First-principles data

| compound | symmetry | theory | result |
|---|---|---|---|
| trigonal Be₃ZnS₂Te₂ | P3m1 | DFT (PBEsol) | directionally averaged hole effective mass (harmonic mean) 0.325 m_e; modulus of rigidity (Hill average) 39.18 GPa; modulus of elasticity (Hill average) 98.60 GPa; C11 119.1 GPa; C12 42.02 GPa |
| trigonal TiVNb₂S₈ | P3̄m1 | PBEsol+SOC | magnetic moment per atom 0.08 μB per atom |